First-principles data

When tetragonal AgBaTe$_{2}$ (#129) is calculated with r2SCAN+rVV10, the electric field gradient V$_{zz}$ at Ag is 0.22 ×10²¹ V/m², the η of the EFG at Ag is 0.00, the electric field gradient V$_{zz}$ at Ba is -0.75 ×10²¹ V/m², the η of the EFG at Ba is 0.00, the Ba NQCC (absolute value) is 4.29 MHz and the highest Ba NQR frequency is 2.15 MHz. We ran DFT-r2SCAN on triclinic Ag$_{2}$KS$_{3}$Sb (#2) and found that its calculated energy band gap is 2.01 eV. When rhombohedral NaS$_{2}$Tm (#166) is calculated with DFT-r2SCAN, the electric field gradient V$_{zz}$ at Na is -0.196 ×10²¹ V/m², the η of the EFG at Na is 0.00, the Na NQCC (absolute value) is 0.492 MHz, the highest Na NQR frequency is 0.246 MHz, the electric field gradient V$_{zz}$ at S is -0.05 ×10²¹ V/m² and the η of the EFG at S is 0.00. We ran r2SCAN+rVV10 shifted to the HSE06 gap on orthorhombic aluminum thiophosphate (AlPS$_{4}$) (#23) and found that its threshold energy for direct absorption of 1 per micrometer is 4.16 eV, its calculated onset–gap separation (E$_{onset}$ − E$_{gap}$) is 0.60 eV, its threshold energy for direct absorption of 10 per micrometer is 4.99 eV, its α$_{dir}$(589 nm) is 0.00 per μm and its maximum theoretical PV efficiency for a 0.5-micrometer-thick absorber (direct absorption only) is 0.0 %. When trigonal Cl$_{6}$KLiPa (#163) is calculated with r2SCAN+rVV10, the E above hull is 10 meV per atom, the cohesive energy E$_{c}$ is 4.19 eV atom⁻¹, the ρ is 3.10 g/cc and the formation energy per atom including spin-orbit coupling is -2.269 eV atom⁻¹. When monoclinic Mo$_{3}$Pu$_{2}$Si$_{4}$ (#14) is calculated with DFT-r2SCAN, the E$_{f}$ is -0.56 eV atom⁻¹. When tetragonal La$_{8}$PdPt$_{5}$ (#82) is calculated with DFT-r2SCAN, the number of electrons in occupied 5d states per La atom is 2.1, the La 5d-band center vs. E$_{F}$ (occupied states) is -2.47 eV, the number of electrons in occupied 4f states per La atom is 0.2, the La 4f-band center vs. E$_{F}$ (occupied states) is -2.42 eV, the number of electrons in occupied 4d states per Pd atom is 9.2 and the Pd 4d-band center vs. E$_{F}$ (occupied states) is -3.48 eV. We ran r2SCAN shifted to the HSE06 gap on orthorhombic LuMnOP (#26) and found that its zero-frequency electronic refractive index is 3.63, its optical permittivity ε$_{opt}$ is 13.2, its n(589 nm) is 3.69, its birefringence in the long-wavelength limit is 1.558, its 589 nm birefringence is 1.569 and its threshold energy for direct absorption of 1 per micrometer is 0.43 eV. We ran r2SCAN+rVV10 on monoclinic HfNa$_{2}$SnTe$_{4}$ (#10) and found that its NN Hf–Te separation is 2.88 Å, its NN Sn–Te separation is 3.09 Å and its NN Na–Te separation is 3.14 Å. When tetragonal Nb$_{4}$PtTa$_{5}$ (#123) is calculated with DFT-r2SCAN, the (ρλ)_max (worst transport axis) is 12.7 ×10⁻¹⁶ Ω m². We ran r2SCAN+rVV10 shifted to the HSE06 gap on orthorhombic BrCl$_{3}$PbSn (#63) and found that its threshold energy for direct absorption of 1 per micrometer is 3.05 eV, its calculated onset–gap separation (E$_{onset}$ − E$_{gap}$) is 0.02 eV, its threshold energy for direct absorption of 10 per micrometer is 3.06 eV, its α$_{dir}$(589 nm) is 0.00 per μm and its maximum theoretical PV efficiency for a 0.5-micrometer-thick absorber (direct absorption only) is 4.0 %. When tetragonal Cl$_{4}$CuFe (#112) is calculated with r2SCAN+U+rVV10, the E$_{f}$ is -0.90 eV atom⁻¹. We ran r2SCAN+rVV10 on tetragonal Ba$_{5}$I$_{4}$Tl (#87) and found that its average Tl Bader charge is -2.20 e, its average Ba Bader charge is 1.22 e and its average I Bader charge is -0.97 e. We ran DFT-r2SCAN on monoclinic Mg$_{2}$Sn$_{2}$Sr (#11) and found that its real relative permittivity (n² − k²) at 633 nm is 14 and its ε″(633 nm) is 18. We ran DFT-HSE06 on orthorhombic AgBa$_{3}$F$_{7}$ (#63) and found that its calculated energy band gap is 4.76 eV. When tetragonal Mg$_{30}$NiO$_{32}$Zn (#123) is calculated with r2SCAN+U, the c-axis electron effective mass is 10 m₀. We ran DFT-HSE06 on RbAuPuSe3 (Cmcm) and found that its calculated min. direct gap is 0.84 eV. When FrEuBi (P4/nmm) is calculated with r2SCAN+rVV10, the calculated energy band gap is 0.19 eV. When orthorhombic O$_{4}$STe (#46) is calculated with DFT-r2SCAN, the electron DOS effective mass is 2.7 m₀, the conduction band effective density of states N$_{c}$ at room temperature is 1.1e+20 cm⁻³, the CB1–CB2 separation is 0.11 eV, the hole effective mass m$_{h}$* is 4.0 m₀, the hole density-of-states effective mass is 7.3 m₀ and the effective density of states in the valence band at room temperature is 5e+20 cm⁻³. We ran DFT-r2SCAN on tetragonal IrRh$_{4}$Sb$_{3}$Sr$_{2}$ (#115) and found that its electric field gradient V$_{zz}$ at Sr is 1.47 ×10²¹ V/m², its η of the EFG at Sr is 0.86, its Sr NQCC (absolute value) is 10.9 MHz and its highest Sr NQR frequency is 1.70 MHz. We ran DFT-r2SCAN on PbZrO3 (P21/c) and found that its E$_{f}$ is -2.68 eV atom⁻¹. We ran r2SCAN+U on orthorhombic In$_{2}$MnO$_{5}$ (#62) and found that its electric field gradient V$_{zz}$ at Mn is -4.10 ×10²¹ V/m², its η of the EFG at Mn is 0.11, its Mn NQCC (absolute value) is 32.7 MHz and its highest Mn NQR frequency is 9.79 MHz. We ran r2SCAN+rVV10 on trigonal Cl$_{6}$GeHf (#163) and found that its bulk/shear modulus ratio is 2.07, its P-wave velocity V$_{P}$ is 2.70 km s⁻¹, its speed of sound (transverse waves) is 1.46 km s⁻¹, its average speed of sound is 1.63 km s⁻¹, its Θ$_{D}$ is 162 K and its minimum phonon thermal conductivity is 0.35 W/(m K). We ran DFT-r2SCAN on Eu2Rh5B4 (Fmmm) and found that its E$_{f}$ is -0.71 eV atom⁻¹.